[Ru(H2O)6]^3+ + C2H2N3^- <=> [Ru(C2H3N3)(OH)(H2O)4]^2+ + H2O (aqueous), ligand, in any protonation state: 1,2,4-triazole | r²SCAN-D4/SMD//B3LYP-D4 with no outer waters (remark: the same calculation in ωB97M-V/SMD missed its lab check; the method's mean absolute error on like measurements is 8.8 log units) | log10 K_assoc at T = 25 °C: 32.4